First-principles data

At the WC level, CuAu-type GaInP2 shows a C33 of 109.2 GPa, a C44 of 49.77 GPa, a VRH Poisson's ratio of 0.271, an empirical Vickers hardness estimate of 5.871 GPa, a longitudinal acoustic velocity (polycrystalline average) of 5.285 km s⁻¹ and a speed of sound (shear waves, polycrystal) of 2.964 km s⁻¹.